{"compound": "amorphous In-Ga-Zn oxide (In:Ga:Zn = 2:1:3)", "system": "In atom (neighbours O at 2.03, 2.17, 2.20 and 2.27 Å; nearest metal Zn at 2.78 Å; 1.98 Å from the defect) with the most spin in its sphere at an O vacancy (charge +1; the missing O was bonded to 1 In and 2 Zn; nearest metals Zn at 1.6 Å, In at 2.0 Å, Zn at 2.5 Å, Zn at 3.3 Å and Zn at 3.4 Å)", "method": "HSE06 on r2SCAN geometries", "remark": "a learned potential made the glass; the structure isn't a minimum in HSE06; it may ionize in a larger cell; this form is never the stable one in HSE06", "site-projected s spin magnetisation (PAW sphere) [electrons]": 0.089, "p contribution to the atom's net spin in its projector augmented-wave (PAW) sphere [electrons]": 0.054, "spin-up minus spin-down d occupation in the atom's PAW sphere [electrons]": 0.017}